Task: estimate the DFT (r2SCAN) result for a Zn atom (bonded to 4 O; 3.44 Å from the defect) at an O vacancy with one H 2.1 Å away (charge -1; as H on metal; the missing O was bonded to 3 In; the metals nearest to the vacant site are In at 1.7 Å, In at 1.8 Å, In at 2.2 Å, In at 3.6 Å and In at 3.9 Å) in amorphous In-Zn oxide (In:Zn = 5:1) (remark: not checked against measurements; a learned potential made the glass; the structure isn't a minimum in HSE06; metals trap two of the electrons, and in HSE06 such forms are almost never as stable as charge +1; without the cell's charged background, about 0.2 eV higher per unit of positive charge; with the core hole its sign may differ).
Answer: Zn 1s BE shift (initial state only) vs. mean Zn BE of the defect-free film 0.20 eV and Zn 1s BE shift (initial state only, same atom, defective minus pristine) 0.11 eV

Q: What does r2SCAN ΔSCF on HSE06 geometries give for an N atom (bonded to 2 Si at 1.73 to 1.75 Å and 1 Ga at 1.94 Å; 0.0 Å from the defect's centre; 1.2 Å into the amorphous Si3N4 from the interface at the Ga face (0001) of GaN) at an N dangling bond (backed by two Si and one Ga) (charge -1; 1.2 Å into the amorphous Si3N4 from the interface at the Ga face (0001) of GaN) in a stack of Si3N4/GaN system (polar GaN orientations) (remark: atoms' shifts narrowly missed their lab check; one small model of the interface)?
A: The N 1s core-level shift relative to the same atom in the defect-free structure is -2.51 eV.